We ran MS-PBEl on STa₃Te₇W (Cm, monoclinic) (remark: doubtful: the cell's symmetry or starting geometry may have kept it from a lower structure) and found that its average DOS within approximately ±0.4 eV of the Fermi level is 0.609 states/eV per atom.